PtRh (space group R-3m, no. 166)
functional: MACE-MPA-0 (machine-learned potential)
highest Gamma-point phonon wavenumber of the calculated cell: 210.1 cm⁻¹

MgZrN2 (space group R-3m, no. 166)
functional: PET-OMAD-S (machine-learned potential)
mean atomic volume: 11.3 Å³/atom

CuNiGe3O8 (space group Cm, no. 8), -2.25% biaxial strain parallel to (100)
functional: PET-OMat-S (machine-learned potential)
lowest zone-centre optic mode frequency (negative when imaginary): 138.6 cm⁻¹

ZnAl2Se4 (space group P-42m), -0.75% uniaxial strain along [110]
functional: r²SCAN
strain energy: 0.394 meV atom⁻¹
uniaxial normal stress (compression negative): -0.706 GPa

Co3In2B2 (space group Cmmm)
functional: HSE
mean atomic volume: 12.1 Å³/atom

SrSc2HfO6 (space group P-3m1, no. 164)
functional: GGA-PBEsol
electron effective mass m*: 1.06 mₑ

Cs4Cu2AuAg (space group Pmm2, no. 25)
functional: r2SCAN+SOC
remark: doubtful: it includes the strain energy of another functional's geometry
ΔH_mix relative to Cs4Au3Ag (Pmm2) and Cs4Cu3Ag (Pmm2): -16.15 meV atom⁻¹

La2PdSi3 (space group Pmm2), +3% biaxial strain in the (001) plane
functional: r²SCAN
electronic DOS in a window of about ±0.2 eV centered on the Fermi energy: 0.402 states/eV per atom
strain energy: 19.90 meV atom⁻¹
mean in-plane stress σ∥ (positive = tensile): 4.560 GPa

CuSnF6 (space group P-1, no. 2), -4.5% strain applied along the [010] axis
functional: PBEsol+D3(BJ)
total magnetic moment per atom: 0.12 μB per atom

AgInSe2 (space group R-3m), +0.75% uniaxial strain along [1-100]
functional: HSE
remark: doubtful
computed bandgap: 0.61 eV
observed: unstrained AgInSe2 (I-42d): band gap 1.18 eV

Mg4HgZnO6 (space group C2/m, no. 12)
functional: HSE
computed bandgap: 2.94 eV

YPd2Al3 (space group P6/mmm, no. 191), +3% biaxial strain parallel to (10-10)
functional: HSE
mean atomic volume: 18.2 Å³/atom